When an In atom (bonded to 6 O at 2.06 to 2.44 Å) in amorphous indium gallium zinc oxide with an atomic ratio of In:Ga:Zn = 4:1:1 (defect-free, quenched sample 7) is calculated with r2SCAN (remark: such values missed their lab check, which had only other elements; a learned potential made the glass; the sign means little, as η is near 1), the indium-115 quadrupolar coupling C_Q is 170 MHz and the asymmetry parameter of the nuclear quadrupole interaction is 0.98.

When the reaction Ti(CH3CH(CH3)O)4* → Ti(CH3CH(CH3)O)3(CH3C(CH3)O)* + H* on Si-terminated C54-TiSi2(111) precovered with 7.7 CH3 per nm² (1.82 nm² cell) is calculated with rev-vdW-DF2 (remark: this method missed its lab check on clean surfaces' barriers; the surface itself rearranges; an adsorbed state may be short-lived; a lower path may have been missed), the activation energy from the adsorbed reactant is 2.13 eV.

We ran r2SCAN on a Zn atom (bonded to 4 O at 1.91 to 2.14 Å) in amorphous In-Zn mixed oxide with a molar In-to-Zn ratio of 2:1 (defect-free, quenched sample 8) (remark: such values missed their lab check; a learned potential made the glass) and found that its ⁶⁷Zn quadrupole coupling constant (C_Q) is 22.9 MHz and its asymmetry parameter of the nuclear quadrupole interaction is 0.82.

When the band of the rock of CH3 bonded to Mo and Si (the 3rd highest in wavenumber of 3 such; one mode per cell) at the reacting site after the step SiMe3(NMe2) → SiMe3* + NMe2* on clean Mo(110) (1.1 nm² cell) is calculated with rev-vdW-DF2 (remark: not checked against measurements; the product may have lower forms), the infrared intensity per cell for polarization perpendicular to the surface is 0.0 km/mol.

When Ga on Zn's site next to Zn on Ga's site in InGaZnO4 in P2/m (with its cations ordered, net spin 1 μB at charge +1 and 0 μB at charge 0, in a metastable form at charge +1) is calculated with HSE06, the ΔQ (+1/0) is 2.81 amu^½ Å and the maximum atomic displacement between charge states +1 and 0 is 0.15 Å.

When an N atom (in C6H18N3Sn; bonded to 2 C and Sn; one of 2 alike) of reacted Sn(NMe2)4 (split into C6H18N3Sn (on Cu) and C2H6N (on Cu)) on clean Cu(111) (coverage 0.67 per nm²) is calculated with r²SCAN+rVV10 (remark: other products may be lower), the shortest N–C bond length is 1.44 Å, the largest bonded N–C distance is 1.45 Å, the length of the N–Sn bond is 2.05 Å and the vertical position with respect to the top non-H surface atom prior to adsorption is 3.6 Å.

We ran r²SCAN+rVV10 on the etch step (*O)Si(CH3)3 + HF(g) + NH3(g) → *OH + NH3(g) + SiF(CH3)3(g) (HF breaking the last Si-O back bond, with NH3 as the proton's relay) on α-cristobalite SiO₂(101) with 2.4 -OSi(CH3)3 nm⁻² and 2.4 OH nm⁻² (1.63 nm² cell) (remark: not checked against measurements) and found that its ΔE_rxn (separated reactants → separated products) is -0.41 eV, its reaction energy from the separated reactants to the adsorbed products, before desorption is -1.48 eV and its desorption energy of the two gaseous products together is 1.07 eV.

When a Zn atom (bonded to 4 O; 2.81 Å from the defect) at an O vacancy (charge +2; the missing O was bonded to 1 Ga and 3 Zn; nearest metals Zn at 1.7 Å, Ga at 2.3 Å, Ga at 2.6 Å, Zn at 2.8 Å and Zn at 2.8 Å) in amorphous indium gallium zinc oxide with an atomic ratio of In:Ga:Zn = 1:3:6 is calculated with LAK on r²SCAN geometries (remark: such values missed their lab check; a learned potential made the glass; includes a lasting rearrangement of the glass; the sign means little, as η is near 1), the ⁶⁷Zn quadrupole coupling constant (C_Q) is 27.9 MHz.

We ran HSE06 on r²SCAN geometries on a Zn atom (bonded to 5 O; to 4 O without the defect; 2.40 Å from the defect) at interstitial H (charge +1; as a hydroxyl; nearest metals Ga at 2.3 Å, Zn at 2.4 Å, Ga at 2.5 Å, Ga at 2.5 Å and Zn at 2.6 Å) in amorphous Ga-Zn mixed oxide with a molar Ga-to-Zn ratio of 2:1 (remark: such values missed their lab check; a learned potential made the glass) and found that its ⁶⁷Zn quadrupole coupling constant (C_Q) is -30.0 MHz.

We ran r2SCAN on Zn migration by the interstitial mechanism in RhSi in Pnma (axes b < a < c) (remark: not checked against measurements) and found that its diffusion barrier along [010] is 0.32 eV, its migration barrier within the (100) plane is 0.69 eV, its migration energy for three-dimensional diffusion is 1.43 eV and its formation energy of the highest transition state for Zn migration, referenced to bulk Zn is 2.79 eV.

We ran PBEsol on the band of the bend of CH bonded to two C and Ru (mixed with the bend of CH bonded to two C and two Ru; the 2nd highest in wavenumber of 6 such; one mode per cell) at the reacting site before the step C5H5* → C5H4* + H* (earlier: Cp is adsorbed alone) on clean Ru(0001) (1.0 nm² cell) (remark: such values missed their lab check in r2SCAN+rVV10) and found that its harmonic normal-mode frequency is 1189 1/cm.

When β-Ga₂O₃ (C2/m) with substitutional Ta_Ga at a concentration of 3.2×10²¹ cm⁻³ (8.33% of Ga sites) (periodic array of neutral dopants, site beside 6 O, at the undoped r2SCAN lattice, site symmetry m, no spin-orbit coupling) is calculated with HSE06 on r²SCAN geometries (remark: not checked against measurements; dopant states pin the Fermi level, so the carrier count is an estimate), the lowest majority-spin CBM sublevel shift (doped minus undoped) is -0.514 eV, the spectral weight of the lowest CBM-derived majority-spin level is 28 %, the 2nd-lowest majority-spin CBM sublevel shift (doped minus undoped) is 0.038 eV and the w2 of the split conduction band minimum (majority spin) is 68 %.

We ran LAK on r²SCAN geometries on a Ga atom (bonded to 4 O; 3.14 Å from the defect) at an O vacancy holding one H (charge +1; as H on metal; the missing O was bonded to 2 In and 1 Ga; nearest metals Ga at 1.9 Å, In at 2.7 Å, Ga at 3.0 Å, Ga at 3.2 Å and In at 3.2 Å) in amorphous In-Ga mixed oxide with a molar In-to-Ga ratio of 1:2 (remark: such values missed their lab check; a learned potential made the glass; the sign means little, as η is near 1) and found that its quadrupole interaction constant C_Q of the ⁷¹Ga nucleus is -13.4 MHz.

When a 2-atom Sb cluster on bare β-Si₃N₄(0001) (lowest flat-lying form) is calculated with r²SCAN+rVV10 (remark: the surface is metastable, as it has a lower form), the d_min(Sb-Sb) in the cluster is 2.97 Å, the minimum distance to surface N atoms is 2.11 Å, the net Bader charge of the cluster is 0.91 e, the net spin magnetisation of the cluster by Hirshfeld partitioning is 0.0 Bohr magnetons and the binding energy of the cluster to the surface, relative to the free cluster in the same frozen geometry (positive if bound) is 5.52 eV.

When a Zn atom (neighbours O at 1.84, 1.91 and 1.92 Å; nearest metal Zn at 2.98 Å; 2.73 Å from the defect) at interstitial H (charge +1; as a hydroxyl; nearest metals Zn at 2.4 Å, In at 2.5 Å, Zn at 2.5 Å, In at 2.6 Å and Zn at 2.7 Å) in amorphous indium gallium zinc oxide with an atomic ratio of In:Ga:Zn = 1:1:4 is calculated with LAK on r²SCAN geometries (remark: such values missed their lab check; a learned potential made the glass; includes a lasting rearrangement of the glass), the ⁶⁷Zn quadrupole coupling constant (C_Q) is 50.6 MHz and the asymmetry parameter of the nuclear quadrupole interaction is 0.61.

We ran r2SCAN on the hydrogen-vacancy pair (Hᵢ–V_O) in zirconium orthosilicate (ZrSiO₄) in I4₁/amd (charge -3, C1 symmetry, local vibrational mode: the 3rd highest of 3, in a phonon gap) (remark: its lab check passed, but had no case like this; may lie within the host's longitudinal optical band) and found that its mode frequency (harmonic) is 707 1/cm.